Calculated properties

Calculations on CHC* dissociation to C2* + H* at the (321) surface of molybdenum with r²SCAN+rVV10//rev-vdW-DF2 (remark: not checked against measurements) yield a reaction energy relative to isolated adsorbed species, without coadsorbate interactions of -0.31 eV.
With r²SCAN+rVV10, we obtain for the reaction MoF5* + H2 → MoHF4* + HF on (0001)-oriented AlN (uppermost Al sites ¾ NH₂, ¼ NH₃) with N-bound MoF₅ left by HF elimination between MoF₆ and a surface N-H group (A = 1.00 nm² per cell) (remark: not checked against measurements; the polar slab has an unscreened field; the precursor's own reaction is doubtful; the reference surface relaxed to a lower form) a reaction energy from the separated reactants to the separated products of 1.06 eV.
Calculations on the reaction CH3NHC* → CH2NHC* + H* on Si-terminated CoSi2(111) with r²SCAN+rVV10//rev-vdW-DF2 (remark: not checked against measurements) yield a reaction energy relative to isolated adsorbed species, without coadsorbate interactions of -0.05 eV.
With optB88-vdW//r²SCAN+rVV10, we obtain for the reaction O-H* + Hf(OtBu)4 → O-Hf(OtBu)3* + tBuOH (Hf(OtBu)4 = tetrakis(tert-butoxo)hafnium) on a-MoO₃ with 4.1 OH/nm² (Mo native oxide model) (A = 1.46 nm² per cell) (remark: not checked against measurements; a structure isn't fully relaxed; one patch of a glass that a learned potential made) a reaction energy from the separated reactants to the separated products of -1.36 eV.
With rev-vdW-DF2//r²SCAN+rVV10, we obtain for the reaction Mo(CO)6 → Mo(CO)5* + CO at a full inhibitor layer of butylphosphonic acid (bound by BuPO3H2 + OH* → PC4H10O3* + H2O; 3.4 per nm²), less one molecule per cell, on amorphous SiO₂ surface with an OH density of 4.1 nm⁻² (A = 1.45 nm² per cell) (remark: not checked against measurements; one patch of a glass that a learned potential made; the slab has a lower form) a ΔE, separated reactants → adsorbed products of 1.19 eV and a reaction energy from the separated reactants to the separated products of 1.32 eV.
Calculations on the reaction O-H* + O-Hf(MeCp)2(OMe)* → (O)2Hf(MeCp)2* + MeOH (later ligand exchange; following O-H* + Hf(MeCp)2Me(OMe) → O-Hf(MeCp)2(OMe)* + CH4; the grafted Hf is bonded to one O of the surface) on hydroxylated monoclinic HfO2(-111), with 2.3 terminal OH and 2.3 bridging OH per nm² (1.31 nm² cell) with r²SCAN+rVV10 (remark: not checked against measurements; other bonds change too) yield a ΔE to the non-interacting products (reaction energy) of 1.99 eV, an energy change of reaction up to the adsorbed products of 1.36 eV and a desorption energy E_des (gaseous product) of 0.63 eV.
With rev-vdW-DF2//r²SCAN+rVV10, we obtain for the reaction [C4H9S]* + MoO2Cl2 → Cl* + [C4H9S]MoO2Cl at a full inhibitor layer of butanethiol (bound by BuSH → C4H9S* + H*; 5.1 per nm²) on clean C54-TiSi₂(001) (A = 1.57 nm² per cell) (remark: not checked against measurements; the slab has a lower form) a reaction energy from the separated reactants to the separated products of 0.26 eV.
With rev-vdW-DF2, we obtain for scission of surface-bound CHCHCHCHC into surface-bound CHCHCHC and CH on Ir(111) (remark: not checked against measurements) a reaction energy relative to isolated adsorbed species, without coadsorbate interactions of -0.05 eV.